Simulation summary

| crystal | symmetry | theory | remark | density of states within about 0.2 eV of the Fermi level [states/eV per atom] |
|---|---|---|---|---|
| ε-FeSi-type nickel monosilicide | - | vdW-DF2 | - | 0.394 |
| Sc₃GeSe₂ | No. 71 | PBEsol | - | 0.329 |
| AuAl₆Si₂ | No. 189 | HSE06 | doubtful | 0.286 |
| Sb₃GaP₄ | No. 6 | LDA | - | 0.285 |